First-principles data

Formula	System	Theory	Remark	Atomic spin population (Voronoi partitioning) [electrons]
silicon (Si)	nitrogen interstitial defect paired with a substitutional tin atom, charge 0, spin 1/2, about Cs symmetry, nucleus: Si with 1 N at 1.76 Å, 3 Si at 2.32 to 2.65 Å and 1 Sn at 2.63 Å, 2.65 Å from the atom with the most spin	PBEsol on HSE06 geometries	sensitive to the k-mesh	0.032